HSE12s predicts that the (100) surface plane of zirconium disilicide in Cmcm, no. 63 (7.3 Å thick film) has a calculated band gap of 0.00 eV. In the lab, bulk ZrSi2 (Cmcm) shows a band gap of 0 eV (metallic, no gap).